DFT results

Compound & Space group & experiment & Method & Remark & Formation energy [eV per atom] \\
\hline
Cd2Ge2S3Te & Pmmm & - & r²SCAN & - & -0.3 \\
Ba2TiZrO6 & P4/mmm & - & AM05 & doubtful: it includes the strain energy of another functional's geometry & -3.3 \\
zinc aluminate & I4/mmm & ZnAl2O4 (Fd-3m): formation enthalpy -2071 kJ/mol (298 K) & r²SCAN & doubtful: it includes the strain energy of another functional's geometry & -1.6 \\
diantimony tetroxide & I41/amd & Sb2O4 (phase not stated): formation enthalpy -213 kcal/mol, or -1.539 eV/atom (298 K) & GGA-PBEsol & - & -1.2 \\